First-principles data

compound  symmetry  functional  calculated Eg (direct) [eV]
MgTiIrGa  F-43m  DFT-LDA  1.114